## quartz (silicon dioxide) (space group P3_221), F–S complex (F_{i}–S_{O}), C1 geometry, q = 0
r2SCAN results
F–Si bond length at the defect: 1.599 Å
total spin magnetic moment: 1 Bohr magnetons

## diamond cubic Si (space group Fd-3m), Au on Si's site next to interstitial F, charge 0, C1 symmetry
HSE06 at r²SCAN's lattice results
remark: the ground state's spin is unsure; further local modes may be missing
F–Si bond length at the defect (64-site supercell, single k-point): 1.614 Å